Crystal  Symmetry  Theory  Result
Ca3BiP  C2/c  r²SCAN+rVV10  mean Bader basin volume V$_{Bader}$ of Ca 16.3 Å3; mean Bader basin volume V$_{Bader}$ of Bi 65.9 Å3; mean Bader basin volume V$_{Bader}$ of P 41.5 Å3
monoclinic SrSn$_3$Se$_4$  Pm, no. 6  r²SCAN+rVV10  bulk elastic modulus 33 GPa
monoclinic Ni$_2$Cu$_2$AuZn$_2$  C2/m, no. 12  r²SCAN  theoretical fundamental gap including spin–orbit effects 0.00 eV
triclinic SrCu$_2$GaF$_8$  P$\bar{1}$, no. 2  r²SCAN  volume 13.3 A^3/atom